Computed values

(100) LuB2C2 surface [P4/mbm], terminated by half a plane of Lu, with B beneath by DFT (r2SCAN) → γ_surf 2.35 J m⁻²
(100) C14H14Cl2N4Zn surface [P2_1], terminated by H (out of CH2), with H (out of NH), H, half a plane of C, C, N (out of NH), Cl, CH (out of CH2) and CH3 beneath, from the bulk band edges by r2SCAN+rVV10 → EA 1.43 eV
W3MoS8 [P-6m2], (0001) surface, ending in S over W, S, S, W, S, S and W, from the bulk band edges by r2SCAN+rVV10 → EA 4.37 eV
Cs(NH3)OH [P21/c], (011) surface, ending in H (out of NH2O) over NHO (out of NH2O) and CsH, from the bulk band edges by r2SCAN+rVV10 → EA -0.08 eV